Calculated properties

r2SCAN run on Al8Mo3 [C2/m], point defect V_Al, β = 101° (remark: not checked against measurements; the path runs obliquely to this direction) finished: migration volume (along c) = 2.1 Å³, Vineyard attempt frequency (along c) = 9.5 THz, magnitude of the saddle's imaginary frequency (along c) = 4.7 THz
r2SCAN ΔSCF on r2SCAN+rVV10 geometries run on adsorbate-free W(110), S atom (in C6H13S; bonded to C, and to 3 W of the surface) of reacted HexSH (split into C6H13S (on W) and H (on W)), 0.88 nm⁻² coverage (remark: its lab check passed, but had no case like this; other products may be lower) finished: core-level S 2p3/2 binding energy (from the Fermi level, calibrated to one measured line) = 162.92 eV